DFT results

Within DD-PBE0 on HSE06 geometries, Li on Ga's site next to P on N's site in wurtzite GaN [P63mc] (charge +1, spin 1/2, about C1 symmetry, nucleus: Ga with 4 N at 1.93 to 1.99 Å, 3.01 Å from the atom with the most spin) (remark: this charge is never the stable one; rough, as it's sensitive to the k-mesh; the isotropic part lacks core polarization) is found to have an A_iso(⁶⁹Ga) of 24.0 MHz and an anisotropic part (A∥ − a_iso)/2 of the ⁶⁹Ga hyperfine interaction of 2.09 MHz.
Within PBEsol on HSE06 geometries, a cadmium dopant on a gallium site in β-Ga2O3 [C2/m, No. 12] (charge +1, spin 1, on the Ga site with 6 O at a mean 2.00 Å, about Cs symmetry, nucleus: Ga with 4 O at 1.82 to 1.89 Å, 3.33 Å from the atom with the most spin) (remark: the isotropic part lacks core polarization) is found to have an A_iso(⁶⁹Ga) of -11.9 MHz and an anisotropic part (A∥ − a_iso)/2 of the ⁶⁹Ga hyperfine interaction of 0.51 MHz.